Simulation summary

crystal & symmetry & system & functional & remark & result & measured \\
\hline
tetragonal TaVC₂ & P4/mmm, tetragonal & - & DFT-PBE & - & cell volume per atom 10.3 A^3/atom & - \\
Zr2FePt3 & R-3m & +1.8% shear strain between [0001] and [1-100] & DFT-PBEsol & - & DOS near EF (about ±0.2 eV) 1.020 states/eV per atom; near-EF spin polarization -41.17 %; maximum spin magnetic moment on a single atom 2.318 μB; E(ε) − E(0) 1.128 meV atom⁻¹; shear stress 1.311 GPa & - \\
trigonal CaMg₂Sb₂ & P3̄m1, trigonal & +0.5% uniaxial strain along [11-20] & PBE+D3 & - & calculated lowest direct bandgap 1.325 eV & - \\
trigonal CdZn₂SeTe₂ & P3m1, trigonal & - & DFT-PBE & - & cell volume per atom 29.4 A^3/atom & - \\
Te & Pm-3m & - & DFT-PBEsol & - & a-axis lattice constant 3.141 Å; calculated density 6.839 g/cc; mean NN distance 3.141 Å & Te (hexagonal (trigonal symmetry), P3121): density = 6.24 g/cm³ (298 K) \\
TaMo3As4 & P-6m2 & +2% uniaxial strain along [0001] & PET-MAD-S 1.6 (machine-learned potential) & - & E(ε) − E(0) 7.143 meV atom⁻¹; applied uniaxial stress (σ > 0 for tension) 7.016 GPa & - \\
MoZrSe4 & P-6m2 & - & vdW-DF-cx & - & heat of formation -0.93 eV/atom & - \\
tetragonal GaAlSb₂ & P4̄m2, tetragonal & at 2 GPa & PET-OMAD-S (machine-learned potential) & without LO-TO splitting & highest phonon wavenumber at q = 0 (without LO–TO splitting) 336 cm^-1 & - \\